First-principles data

With PET-OMAD-S (machine-learned potential), we obtain for a (110) slab of WMoGe₂Si₂ (P4/mmm) (6.9 Å film) a surface energy of 1.95 J/m2.
With r²SCAN+rVV10, we obtain for the (010) surface of Li3SbNi2O6 (C2/m) (4.5 Å film) a surface energy of 1.68 J/m2.
With DFT-PBEsol, we obtain for a (110) slab of pyrite-type RhO₂ (10.2 Å film) a surface energy of 1.90 J/m2.
Calculations on a (110) slab of zircon-type YCrO₄ (10.0 Å film) with PET-OMat-S (machine-learned potential) yield a surface energy of 0.63 J/m2.
With MACE-MPA-0 (machine-learned potential), we obtain for a (110) slab of NbPt₂ (I4/mmm) (4.8 Å film) a surface energy of 1.58 J/m2.
Calculations on a (010) slab of AgIn₂Te₃I (Cm) (11.1 Å film) with DFT-PBEsol yield a surface energy of 0.34 J/m2.
Calculations on a (110) slab of MoNi₂Zn (P4/mmm) (7.4 Å film) with DFT-r2SCAN yield a surface energy of 2.37 J/m2.
Calculations on the (11-20) surface of V2Ru (P-3m1) (8.4 Å film) with OFR2 (remark: doubtful: it includes the strain energy of another functional's geometry) yield a surface energy of 2.99 J/m2.